Within B3LYP-D4/C-PCM with 12 explicit outer waters, the [Zn(C3H4N2)3(H2O)3]²⁺ complex in water (octahedral, singlet, ligand bound by 3 ring N, protonated at ring N ×3; ligand, in any protonation state: imidazole) is found to have a mean length of the bonds between Zn and the ligand's endocyclic N of 2.107 Å, a mean Zn–O(aqua) distance of 2.228 Å, a number of H-bonds donated by the solute to the outer waters of 8 and a total number of HBs accepted from the outer solvating waters of 1.